crystal  space group  system  method  remark  result
monoclinic HfO2  P21/c  Pd on Hf's site, net spin 2 μB at charge +2 and 1 μB at charge +1  DD-r²SCAN  such values missed their lab check  classical (Franck-Condon) emission energy for radiative electron capture at charge +2 4.83 eV
4H-carborundum  -  point defect Hg$_{Si}$, at a hexagonal (h) Si lattice site, total spin moment 2 μB in the 0 charge state and 1 μB in the -1 charge state  DD-r²SCAN  such values missed their lab check  classical (Franck-Condon) emission energy for radiative electron capture at charge 0 1.97 eV; E$_{abs}$ for electron photoemission to the conduction band from q = -1 (vertical) 2.56 eV; vertical emission energy for radiative capture of a hole by the defect in charge state -1 0.94 eV; vertical photoionization energy for hole emission from charge state 0 1.54 eV
diamond cubic elemental silicon  -  point defect S$_{Si}$, total magnetization (μB): 1 for q = +1, 0 for q = 0  HSE06 hybrid DFT  such energies were too low in their lab check  classical (Franck-Condon) emission energy for radiative electron capture at charge +1 0.21 eV; E$_{abs}$ for electron photoemission to the conduction band from q = 0 (vertical) 0.25 eV; vertical emission energy for radiative capture of a hole by the defect in charge state 0 0.88 eV; vertical photoionization energy for hole emission from charge state +1 0.92 eV